{"formula": "oxygen-deficient tetragonal Hf₀.₅Zr₀.₅O₂ (P42/nmc), 1.56% of O sites vacant with no charge compensation", "case": "polar-phase (001) in-plane lattice, ε∥ = 0%, this phase in its lowest-energy epitaxial orientation, single quasirandom Hf₁₆Zr₁₆O₆₃ supercell", "xc": "DFT-LDA", "remark": "not checked against measurements", "minimum pseudocubic lattice parameter [Å]": 4.997, "intermediate pseudocubic lattice parameter [Å]": 5.006, "longest pseudocubic lattice parameter [Å]": 5.197}
{"formula": "P6₃mc phase of GaN with 1.39% of its nitrogen atoms replaced by germanium (6.1×10²⁰ cm⁻³)", "case": "periodic dopants in charge state q = 0, undoped lattice parameters from r2SCAN, w/o SOC", "xc": "TASK on r2SCAN geometries", "remark": "not checked against measurements", "band velocity relative to the undoped band's (corrected for the array's band folding, valence band, at the level that one hole per dopant would reach)": 0.97, "Bloch character retained by the unfolded valence band at the energy to which one hole per dopant would empty it [%]": 69, "share of the band on Ge (valence band, at the level that one hole per dopant would reach) [%]": 0.2, "share of the band on the replaced atom before doping (valence band, at the level that one hole per dopant would reach) [%]": 1.1}
{"formula": "the reaction NHNH* → 2 NH* on Mo(110)", "xc": "rev-vdW-DF2", "remark": "not checked against measurements", "ΔE_rxn (species adsorbed separately) [eV]": -2.44}
{"formula": "gas-phase dissociation C3F8⁻ (much stretched) → n-C3F7⁻ + F", "case": "parent molecule: octafluoropropane", "xc": "ωB97M-V//ωB97X-D3(BJ)", "remark": "not checked against measurements; the ion is at best metastable", "0 K dissociation energy [eV]": 3.16}